| Formula | Symmetry | Case | Theory | Calculated energy band gap [eV] |
|---|---|---|---|---|
| Hf$_2$RuN$_3$ | #139 | - | HSE06 | 0.00 |
| Ti2VSi3 | Amm2 | at 4 GPa | HSE06 | 0.00 |